Computed values

* Zn2HgS2Te [I-4m2]: PET-OMat-S (machine-learned potential) V/N 25 Å³ per atom
* Fe₄PdCo₂ [I4mm, #107], +1.6% (110) biaxial strain: DFT (PBEsol) V/N 12 Å³ per atom
* Zn₄NiY [F4̄3m, #216]: MACE-MPA-0 (machine-learned potential) heat of formation -0.2 eV atom⁻¹
* AgCoTi₆ [I4/mmm, #139]: r2SCAN+rVV10 density of states within about 0.2 eV of the Fermi energy 1.037 states/eV per atom
* Ni₂Pt₂GeSi₃ [Pm, #6]: DFT (PBEsol) V/N 14 Å³ per atom
* AuCs₅AsP [R3̄m, #166], R3̄m configuration, 100% heteroatomic pairs: HSE06 hybrid DFT theoretical density 5.055 g cm⁻³, avg. NN distance rNN 3.235 Å, lattice parameter a 6.232 Å, c 56.68 Å
* PbSnRu [Ima2, #46]: r2SCAN meta-GGA density of states within about 0.2 eV of the Fermi energy 0.709 states/eV per atom
* ZnHgMg₂S₄ [I4̄2m, #121]: SCAN+rVV10 (remark: doubtful: it includes the strain energy of another functional's geometry) heat of formation -1.1 eV atom⁻¹
* CuTiB [P3̄m1, #164], -1.5% (0001) biaxial strain: r2SCAN meta-GGA lattice parameter a 2.941 Å, c 9.109 Å, theoretical density 5.949 g cm⁻³, avg. NN distance rNN 2.167 Å, min. B–1NN distance 1.698 Å, longest center-to-vertex distance in the B coordination polyhedron 1.698 Å
* Y4Te3S4 [C2/m]: PET-OMat-S (machine-learned potential) GH 22.07 GPa, Young's modulus E in the Hill approximation 57.46 GPa, Poisson's ratio (Voigt–Reuss–Hill average) 0.302, longitudinal acoustic velocity (polycrystalline average) 4.076 km s⁻¹, transverse sound velocity vt of the polycrystalline aggregate 2.172 km s⁻¹, θD from the mean sound velocity 238.0 K
* WHfCN [P3m1, #156]: DFT (PBEsol) density of states within about 0.2 eV of the Fermi energy 0.329 states/eV per atom
* Ag₄SeF₂ [I4/mmm, #139]: r2SCAN+D3(BJ) reciprocal of the direction-averaged inverse hole effective mass 0.832 m0
* RaBi2O6 [P-31m]: PET-MAD-S 1.6 (machine-learned potential) lowest zone-centre optic mode frequency (negative when imaginary) 83.25 cm-1
* Li₂SiF₆ (lithium fluorosilicate) [P321, #150], lattice parameters set to Li₂GeF₆ values: r2SCAN meta-GGA avg. NN distance rNN 1.765 Å, avg. NN distance at the Si site (6 neighbors) 1.700 Å
* AlSCl [R3m, #160], uniaxial [112̄0] strain of +0.8%: DD-r2SCANH calculated band gap Eg 6.0 eV
* SnAl₄Sb₂Se [I4̄2m, #121]: r2SCAN meta-GGA calculated band gap Eg 1.2 eV